crystal	system	theory	remark	result
scission of Si3H8* into SiH3SiHSiH3* and H* on the (100) face of the δ phase of Ni2Si terminated by Ni (axes b < a < c)	-	harmonic transition-state theory on RPBE//rev-vdW-DF2	a bond is so stretched that an adsorbate may be little more than its pieces; the barrier may be too low, as DFT didn't follow the whole path; it probably has a faster way to split	log10 of the reverse rate constant in s⁻¹ at 300 °C, per site at unit coverages 5.5
splitting of C2H6* into 2 CH3* on the PtSi(011) slab terminated by Si atoms (axes ordered b < a < c)	-	harmonic transition-state theory on RPBE//rev-vdW-DF2	-	log10 of the reverse rate constant in s⁻¹ at 300 °C, per site at unit coverages -15.9; log10 of the reactive sticking coefficient at 300 °C -18.6
reaction MoH2(Cp)* → MoH(Cp)* + H* on Si-terminated tetragonal MoSi2(112)	-	harmonic transition-state theory on RPBE//rev-vdW-DF2	-	log10 of the reverse rate constant in s⁻¹ at 300 °C, per site at unit coverages 4.0
elementary step CH3O* + * → CH3* + O* on TaSi2(10-12) with Si termination	-	harmonic transition-state theory on r2SCAN+rVV10//rev-vdW-DF2	the same calculation in rev-vdW-DF2 missed its lab check on barriers; the surface itself rearranges; a structure isn't fully relaxed	log10 of the reverse rate constant in s⁻¹ at 300 °C, per site at unit coverages -9.7
decomposition of surface-bound Al(CH3)2I to surface-bound Al(CH3)2 and iodine adatom on Mo(110)	-	harmonic transition-state theory on optB88-vdW//rev-vdW-DF2	the same calculation in rev-vdW-DF2 missed its lab check on barriers; the path may rise further; only an estimate, as no saddle converged; a reactant or product has no intact minimum	log10 of the reverse rate constant in s⁻¹ at 300 °C, per site at unit coverages -5.7
*SiHN(CH3)2 → *N(CH3)2 + *SiH on the Si-terminated (112) facet of tetragonal-phase WSi2	-	harmonic transition-state theory on r2SCAN+rVV10//rev-vdW-DF2	the same calculation in rev-vdW-DF2 missed its lab check on barriers	log10 of the reverse rate constant in s⁻¹ at 300 °C, per site at unit coverages 10.8
decomposition of surface-bound SiH3F to surface-bound SiH3 and fluorine adatom on Ir(111)	-	harmonic transition-state theory on optB88-vdW//rev-vdW-DF2	the same calculation in rev-vdW-DF2 missed its lab check on barriers; it probably has a faster way to split; only an estimate, as no saddle converged; a reactant or product has no intact minimum	log10 of the reverse rate constant in s⁻¹ at 300 °C, per site at unit coverages 13.1
the reaction Ti(CH3)Cp2* → Ti(CH3)(Cp)* + (Cp)* on Si-terminated C54-TiSi2(111)	-	harmonic transition-state theory on RPBE//rev-vdW-DF2	the surface itself rearranges; a much lower path may exist; DFT didn't follow the whole path	log10 of the reverse rate constant in s⁻¹ at 300 °C, per site at unit coverages 4.8
elementary step Al(CH3)3* → Al(CH3)2* + CH3* on IrAl(110) with mixed Al/Ir termination	-	harmonic transition-state theory on rev-vdW-DF2	this method missed its lab check on barriers; the path may not begin at the reactant's pose; no saddle was found on the path	log10 of the reverse rate constant in s⁻¹ at 300 °C, per site at unit coverages 11.0; log10 of the reactive sticking coefficient at 300 °C 0.0
decomposition of surface-bound WI2 to surface-bound WI and iodine adatom on W(110)	-	harmonic transition-state theory on RPBE//rev-vdW-DF2	a pose with a barely broken bond is lower; a lower minimum than the products' lies just after the saddle; the path may not begin at the reactant's pose	log10 of the reverse rate constant in s⁻¹ at 300 °C, per site at unit coverages 7.4
decomposition of surface-bound SiH2Cl2 to surface-bound SiH2Cl and chlorine adatom on Rh(211)	-	harmonic transition-state theory on RPBE//rev-vdW-DF2	a bond is so stretched that an adsorbate may be little more than its pieces; it probably has a faster way to split; the saddle is mainly another motion than the bond's breaking; further bonds break past the saddle	log10 of the reverse rate constant in s⁻¹ at 300 °C, per site at unit coverages -7.3
reaction Co(iPr-amd)2* → Co(iPr-amd)* + iPr-amd* on Si-terminated CoSi2(111)	iPr-amd: N,N'-diisopropylacetamidinate	harmonic transition-state theory on RPBE//rev-vdW-DF2	may be bound too weakly, as this method favours another spin; the barrier may be far too high, as the path may not begin at the reactant's lowest pose; DFT didn't follow the whole path	log10 of the reverse rate constant in s⁻¹ at 300 °C, per site at unit coverages -17.4; log10 of the reactive sticking coefficient at 300 °C -22.0